{"compound": "C10H10Cl4N2Pt", "space_group": "C2/m", "system": "under 3 GPa pressure", "method": "DD-PBE0", "calculated minimum direct band gap [eV]": 2.931}
{"compound": "ReVSe2Te2", "space_group": "P-6m2", "method": "DFT (r2SCAN)", "remark": "doubtful: it includes the strain energy of another functional's geometry", "E_form [eV per atom]": -0.25}
{"compound": "WMo3TiC5", "space_group": "Amm2", "system": "on the lattice of WMo3CrC5", "method": "MS-PBEl", "density of states within about 0.2 eV of the Fermi energy [states/eV per atom]": 0.445}
{"compound": "Sc-Ni-Al compound Sc3Ni2Al", "space_group": "P4/mmm", "method": "hybrid DFT (HSE06)", "density of states within about 0.2 eV of the Fermi energy [states/eV per atom]": 0.451, "arithmetic mean of the Voigt and Reuss shear moduli [GPa]": 57.70, "aggregate Young's modulus Y (VRH) [GPa]": 145.1, "c13 [GPa]": 66.45, "c33 [GPa]": 159.5, "c44 [GPa]": 60.52}
{"compound": "Ga2MgGeN4", "space_group": "I-42m", "method": "MACE-MPA-0+D3(BJ) (machine-learned potential)", "volume [Å³/atom]": 11.6}
{"compound": "Ru7Ir", "space_group": "I4/mmm", "system": "on the lattice of Fe7Ir", "method": "DFT-PBEsol", "mean nearest-neighbor separation [Å]": 2.458, "mean first-shell distance at the Ru site [Å]": 2.579}
{"compound": "Ti-V-Fe compound Ti3VFe4", "space_group": "P4/mmm", "method": "DFT-PBEsol", "volume [Å³/atom]": 12.2}
{"compound": "TaMnSe5 (tantalum manganese selenide)", "space_group": "P2_1/m", "system": "+0.75% [010] uniaxial strain", "method": "HSE12s", "remark": "not the ground state", "maximum atom-resolved spin moment [μ_B]": 4.259}
{"compound": "Ba2KO6I", "space_group": "R-3", "method": "DFT (r2SCAN)", "remark": "doubtful: the cell's symmetry or starting geometry may have kept it from a lower structure", "calculated band gap [eV]": 3.70}
{"compound": "BeSnPSb", "space_group": "Cc", "method": "vdW-DF2", "E_form [eV per atom]": -0.10}
{"compound": "La-Fe-Sn compound LaFe2Sn", "space_group": "P6_3/mmc", "system": "with the lattice vectors of LaFe2Ge", "method": "AM05", "density of states within about 0.2 eV of the Fermi energy [states/eV per atom]": 0.773, "spin polarization near the Fermi level [%]": -4.24, "maximum atom-resolved spin moment [μ_B]": 1.400}
{"compound": "NiGe2P3", "space_group": "Cm", "system": "with the lattice vectors of NiSi2P3", "method": "DFT (r2SCAN)", "mean nearest-neighbor separation [Å]": 2.183, "mean distance between the germanium site and the 4 closest atoms [Å]": 2.314}
{"compound": "V2WSi6", "space_group": "C222", "system": "+1% uniaxial strain along [001]", "method": "DFT (r2SCAN)", "lattice constant a [Å]": 4.570, "unit-cell parameter b [Å]": 7.889, "c lattice constant [Å]": 6.431, "density ρ [g/cm3]": 6.505, "mean nearest-neighbor separation [Å]": 2.491, "shortest W–neighbor distance in the first coordination shell [Å]": 2.563}
{"compound": "TiInBr6 (titanium indium bromide)", "space_group": "R-3", "method": "DFT (LDA)", "volume [Å³/atom]": 26.3}
{"compound": "Mg3BeTeS3", "space_group": "Amm2", "method": "BEEF-vdW", "E_form [eV per atom]": -1.21}
{"compound": "LaAgIn5", "space_group": "P4/mmm", "system": "-1.5% biaxial strain in the (001) plane", "method": "DFT (r2SCAN)", "volume [Å³/atom]": 25.5}
{"compound": "CaTeSe2", "space_group": "P4mm", "system": "with the lattice vectors of BaTeSe2", "method": "DFT (r2SCAN)", "remark": "doubtful: the k-mesh, or the interpolation on it, may be too coarse", "density of states within about 0.2 eV of the Fermi energy [states/eV per atom]": 0.007}
{"compound": "ordered GaI0.5Br0.5", "space_group": "C2/m", "method": "HSE06+D3", "calculated band gap [eV]": 1.26}
{"compound": "C3H5AuFN", "space_group": "P2_1/m", "method": "rVV10", "hole conductivity effective mass (directional harmonic mean) [m_e]": 2.185}
{"compound": "Be2PN3", "space_group": "Cmc2_1", "method": "PET-OMat-S (machine-learned potential)", "arithmetic mean of the Voigt and Reuss shear moduli [GPa]": 178.9, "aggregate Young's modulus Y (VRH) [GPa]": 420.7, "Poisson's ratio (Hill)": 0.176, "polycrystalline P-wave velocity [km/s]": 11.97, "transverse wave speed c_T in a polycrystalline solid [km/s]": 7.509, "elastic Debye temperature θ_D [K]": 1234}
{"compound": "Pd3TeSSe4", "space_group": "P3m1", "system": "+1.5% biaxial strain in the (0001) plane, other dimensions held", "method": "DFT (LDA)", "calculated band gap [eV]": 0.00}
{"compound": "CdCu2SiSSe3", "space_group": "Cm", "method": "PET-OMat-S (machine-learned potential)", "volume [Å³/atom]": 22.1}
{"compound": "Sc4In3N7 (scandium indium nitride)", "space_group": "I4/mmm", "system": "biaxially strained by +1% in the (001) plane", "method": "DFT (r2SCAN)", "volume [Å³/atom]": 12.2}
{"compound": "ScCo5", "space_group": "P6/mmm", "method": "MACE-MPA-0 (machine-learned potential)", "min. optical phonon freq. at Γ (imag. as negative) [1/cm]": 84.00}
{"compound": "ScHI2", "space_group": "R3m", "method": "rVV10", "E_form [eV per atom]": -1.23}
{"compound": "NiRhF6 (nickel rhodium fluoride)", "space_group": "P-3", "method": "PET-OMat-S (machine-learned potential)", "volume [Å³/atom]": 12.5}
{"compound": "BaAl2NbO6 (barium aluminum niobium oxide)", "space_group": "I-42m", "system": "under 6 GPa pressure", "method": "DFT (r2SCAN)", "density of states within about 0.2 eV of the Fermi energy [states/eV per atom]": 0.418}
{"compound": "Hf-Ni compound HfNi7", "space_group": "P-6m2", "method": "DFT-PBEsol", "bulk modulus B_0 [GPa]": 209}
{"compound": "Ti2AgLi3Cs4Te8", "space_group": "C2", "system": "biaxially strained by +1% in the (001) plane", "method": "hybrid DFT (HSE06)", "calculated minimum direct band gap [eV]": 2.289}
{"compound": "SrMg3PbN4 (strontium magnesium lead nitride)", "space_group": "Cm", "system": "-3% [001] uniaxial strain", "method": "DFT-PBEsol", "calculated band gap [eV]": 0.35}
{"compound": "W-Cu compound W2Cu", "space_group": "P6_3/mmc", "method": "optPBE-vdW", "volume [Å³/atom]": 14.8}
{"compound": "zirconium digermanide", "space_group": "P6_222", "method": "DFT-PBEsol", "c33 [GPa]": 324.9, "c44 [GPa]": 69.22, "Poisson's ratio (Hill)": 0.211, "polycrystalline P-wave velocity [km/s]": 5.754, "transverse wave speed c_T in a polycrystalline solid [km/s]": 3.481, "elastic Debye temperature θ_D [K]": 440.3}